DFT results

crystal  system  functional  remark  Zr 3d5/2 BE shift from the substrate signal [eV]
clean monoclinic ZrO2(-111) slab  surface Zr atom (bonded to 6 O, and to C of the adsorbate; 0.7 Å below the adsorbate-free surface's top heavy atom; one of 2 alike) beside the adsorbed product of the step ZnEt* → Zn* + Et* (earlier: ZnEt2 dissociates at its bond to Et), coverage 0.75 per nm²  PBEsol ΔSCF on r2SCAN+rVV10 geometries  its lab check passed, but had no case like this; the product may have lower forms; less sure for a transition metal in a compound  -0.39